When the etch step (*N)2(*NH)SiF + HF(g) + NH3(g) → (*N)(*NH)SiF2 + *NH + NH3(g) (HF breaking the Si-N back bond (to *N), with NH3 as the proton's relay) on a-Si3N4 slab carrying 4.3 F and 4.3 NH per nm² of surface (Si center, neighbors before reaction F (1.59 Å), N (1.69 Å), N (1.80 Å) and N (1.84 Å), scission of the 1.84 Å bond, 1.16 nm² cell) is calculated with r2SCAN+rVV10 (remark: one patch of a glass that a learned potential made; one site of one small amorphous model; the surface is metastable, as it has a lower form), the calculated gap of the thin slab with its surface states (before the step) is 4.04 eV.